compound; space group; case; theory; remark; result
CaIn2Bi; P4/mmm; neutral In vacancy, 32-atom cell; HSE12; -; density of states within about 0.4 eV of the Fermi energy 0.364 states/eV per atom
hexagonal Mg3BN3; P6_3/mmc; Ru_Mg center (4-fold site), 1 in 18; r2SCAN meta-GGA; -; "a 3.547 Å; c lattice constant 15.99 Å; average nearest-neighbor distance at the 4-coordinate dopant site 2.216 Å; change in average atomic volume 0.596 %"
orthorhombic GaCo6Fe5; Immm; -; DFT (PBEsol); -; total magnetic moment per atom 1.9 μB per atom
orthorhombic TiTe5; Cmcm; -; rVV10; doubtful; density of states within about 0.4 eV of the Fermi energy 0.292 states/eV per atom
rhombohedral PdSrF6; R-3m; (11-20) surface plane, 14.5 Å film; TASK; -; electron affinity χ 6.5 eV
hexagonal Mn10Ge3Si3; P-62m; neutral V_Mn center (next to 3 Ge, 10 Mn and 2 Si), 32-atom cell, from the pure elements; r2SCAN meta-GGA; -; defect formation enthalpy ΔHf 1.4 eV
Cu2InAlO4; Imm2; Ge substituting for Al, 1 in 4; r2SCAN+rVV10; -; "calculated maximum gap around the Fermi energy 0.677 eV; calculated gap between the highest occupied and lowest unoccupied levels 0.000 eV"
orthorhombic InPd2Ni2Gd; Imm2; -; DFT (PBEsol); -; "density of states within about 0.4 eV of the Fermi energy 0.682 states/eV per atom; spin polarization P close to the Fermi level -0.30 %; largest atomic spin magnetic moment 6.967 Bohr magnetons"
trigonal GaIrBaO6; P312; neutral V_O center, 27-atom cell, from the pure elements; DFT (PBEsol); -; defect formation enthalpy ΔHf 1.3 eV
Pt2SnTiSe8; -; Fe_Pt center (site 1 of 2) in a sheet, 1 in 6; HSE06 hybrid DFT; -; "calculated maximum gap around the Fermi energy 0.842 eV; calculated gap between the highest occupied and lowest unoccupied levels 0.842 eV; net spin magnetic moment per cell 2 Bohr magnetons; largest atomic spin magnetic moment 2.618 Bohr magnetons"
trigonal SnTiHfS6; P3m1; neutral V_Hf center, 36-atom cell; r2SCAN+D3(BJ); doubtful: the moment doesn't fit the electron count, so bands are partly filled on this k-mesh; "net spin magnetic moment per cell 3.778 Bohr magnetons; largest atomic spin magnetic moment 0.549 Bohr magnetons"
Al4P2AsSb; I-4; Si substituting for P (site 1 of 2), 1 in 8; HSE06 hybrid DFT; -; "calculated gap between the highest occupied and lowest unoccupied levels 0.000 eV; largest atomic spin magnetic moment 0.170 Bohr magnetons"